- bare AlN(10-10), ordered monolayer of the thiol C7H8S (R-SH → RS* + H*, R = benzyl, H* on a surface anion), 3.24 molecules per nm², 1 per cell: rev-vdW-DF2 mean number of surface anchoring bonds 2 per molecule, average S(molecule)–Al(surface) bond distance 2.46 Å